DFT results

With r²SCAN+rVV10, we obtain for Ca7Sb3O2 (I4/mmm) an elongation of the equilibrium shape of 1, a flatness of the equilibrium shape of 1.07, a share of the equilibrium shape on its main form of face of 25 %, a mean surface energy of the equilibrium shape of 0.709 J/m², a formation energy of a 5 nm particle of -1.733 eV per atom and a sphericity of the equilibrium shape of 0.93. With r²SCAN, we obtain for HfZrCo4B4 (P4/mmm) an elongation of the equilibrium shape of 1, a flatness of the equilibrium shape of 1.22, a share of the equilibrium shape on its main form of face of 40 %, a mean surface energy of the equilibrium shape of 2.91 J/m², a formation energy of a 5 nm particle of -0.388 eV per atom and a sphericity of the equilibrium shape of 0.95. Calculations on HfNbB2 (Amm2) with r²SCAN+rVV10 yield an elongation of the equilibrium shape of 1.05, a flatness of the equilibrium shape of 1.08, a share of the equilibrium shape on its main form of face of 34 %, a mean surface energy of the equilibrium shape of 3.279 J/m², a formation energy of a 5 nm particle of -0.533 eV per atom and a sphericity of the equilibrium shape of 0.96. With r²SCAN+rVV10, we obtain for Ag3Bi8S13 (C2/m) an elongation of the equilibrium shape of 1.21, a flatness of the equilibrium shape of 1.012, a share of the equilibrium shape on its main form of face of 32 %, a mean surface energy of the equilibrium shape of 0.46 J/m², a formation energy of a 5 nm particle of -0.266 eV per atom and a sphericity of the equilibrium shape of 0.92.